DFT results

crystal  space group  system  theory  result
AlGa₃Ni₃Pd  R3  neutral Pd-on-Al antisite defect, simulation box of 32 atoms  DFT (r2SCAN)  average nearest-neighbor outward relaxation at the defect site 0.032 Å; displacement d_max of the most displaced host atom 0.196 Å
tantalum tetrachloride (TaCl₄)  C2/m  neutral vacant Cl site (site 3 of 3), simulation box of 40 atoms  r2SCAN+D3(BJ)  average nearest-neighbor outward relaxation at the defect site 0.350 Å; displacement d_max of the most displaced host atom 0.354 Å
PtCa₃Sr  Pm-3m  neutral Sr-on-Ca antisite defect, simulation box of 40 atoms  DFT (r2SCAN)  average nearest-neighbor outward relaxation at the defect site 0.078 Å; displacement d_max of the most displaced host atom 0.078 Å
Ni₆FeMn  P4/mmm  neutral vacant Ni site (next to 2 Fe, 2 Mn and 8 Ni), simulation box of 32 atoms  DFT-PBEsol  average nearest-neighbor outward relaxation at the defect site -0.024 Å; displacement d_max of the most displaced host atom 0.082 Å
TaNb14Ir  Cmmm  neutral Nb vacancy (site 6 of 6), 32-atom cell  DFT (r2SCAN)  average nearest-neighbor outward relaxation at the defect site -0.064 Å; displacement d_max of the most displaced host atom 0.156 Å
GaInPAs  P2  neutral vacant P site (site 1 of 2), simulation box of 24 atoms  DFT (r2SCAN)  average nearest-neighbor outward relaxation at the defect site -0.116 Å; displacement d_max of the most displaced host atom 0.565 Å
HfRu3C  Pm-3m  neutral Hf-on-Ru antisite, 40-atom cell  DFT (r2SCAN)  average nearest-neighbor outward relaxation at the defect site 0.061 Å; displacement d_max of the most displaced host atom 0.108 Å
ordered Ge₂.₇₅Si₀.₂₅C  Pm  neutral vacant Ge site (site 7 of 11), simulation box of 48 atoms  DFT (r2SCAN)  average nearest-neighbor outward relaxation at the defect site -0.474 Å; displacement d_max of the most displaced host atom 0.677 Å
Ba2Rh  P-3m1  neutral Rh vacancy (site 2 of 2), 36-atom cell  DFT (r2SCAN)  average nearest-neighbor outward relaxation at the defect site 0.135 Å; displacement d_max of the most displaced host atom 0.159 Å
ZnRu₂Ba₃O₉  P-3m1  neutral vacant Ru site, simulation box of 30 atoms  DFT (r2SCAN)  average nearest-neighbor outward relaxation at the defect site 0.194 Å; displacement d_max of the most displaced host atom 0.230 Å
ZnCu₃Ca₂Ge₄  P-4m2  neutral vacant Ca site, simulation box of 30 atoms  DFT (r2SCAN)  average nearest-neighbor outward relaxation at the defect site -0.020 Å; displacement d_max of the most displaced host atom 0.047 Å
MgPd5Zn2  I4/mmm  neutral Pd vacancy (13-fold site), 32-atom cell  DFT (r2SCAN)  average nearest-neighbor outward relaxation at the defect site -0.038 Å; displacement d_max of the most displaced host atom 0.097 Å
Cu₃Ni₂Pt  Cm  neutral Ni-on-Pt antisite defect, simulation box of 36 atoms  DFT-PBEsol  average nearest-neighbor outward relaxation at the defect site -0.040 Å; displacement d_max of the most displaced host atom 0.051 Å
CaMgLa2  P4mm  neutral Ca-on-Mg antisite, 32-atom cell  DFT (r2SCAN)  average nearest-neighbor outward relaxation at the defect site 0.072 Å; displacement d_max of the most displaced host atom 0.208 Å
NbTi₂Zr₂N₅  R3m  neutral Nb-on-Zr antisite defect (site 2 of 2), simulation box of 40 atoms  DFT (r2SCAN)  average nearest-neighbor outward relaxation at the defect site -0.004 Å
GaIn₅P₅As  Pmm2  neutral vacant P site (site 3 of 5), simulation box of 24 atoms  DFT (r2SCAN)  average nearest-neighbor outward relaxation at the defect site -0.097 Å; displacement d_max of the most displaced host atom 1.034 Å
WPd12Sn3  P4/mmm  neutral Pd vacancy (site 3 of 5), 32-atom cell  DFT (r2SCAN)  average nearest-neighbor outward relaxation at the defect site -0.019 Å; displacement d_max of the most displaced host atom 0.048 Å
Y3VPd12  P4/mmm  neutral Pd vacancy (site 1 of 5), 32-atom cell  DFT (r2SCAN)  average nearest-neighbor outward relaxation at the defect site -0.011 Å; displacement d_max of the most displaced host atom 0.030 Å
Al₆RhIr₃  P3m1  neutral Rh-on-Al antisite defect (site 5 of 6), simulation box of 30 atoms  DFT (r2SCAN)  average nearest-neighbor outward relaxation at the defect site 0.069 Å; displacement d_max of the most displaced host atom 0.093 Å
Al₆InP₄As₃  R3m  neutral vacant P site (site 1 of 4), simulation box of 42 atoms  DFT (r2SCAN)  average nearest-neighbor outward relaxation at the defect site -0.142 Å; displacement d_max of the most displaced host atom 0.494 Å
OsSr₃O₆  P-1  neutral vacant O site (site 2 of 3), simulation box of 30 atoms  DFT (r2SCAN)  average nearest-neighbor outward relaxation at the defect site 0.340 Å; displacement d_max of the most displaced host atom 1.283 Å
AgTeF₆  Fm-3m  neutral vacant Ag site, simulation box of 32 atoms  DFT (r2SCAN)  average nearest-neighbor outward relaxation at the defect site 0.105 Å; displacement d_max of the most displaced host atom 0.105 Å
Pd₉FeMg₂  P4/mmm  neutral Fe-on-Pd antisite defect (site 1 of 4), simulation box of 48 atoms  DFT (r2SCAN)  average nearest-neighbor outward relaxation at the defect site -0.032 Å; displacement d_max of the most displaced host atom 0.065 Å
Sc₃MgO  Pm-3m  neutral vacant Sc site, simulation box of 40 atoms  DFT (r2SCAN)  average nearest-neighbor outward relaxation at the defect site 0.130 Å; displacement d_max of the most displaced host atom 0.130 Å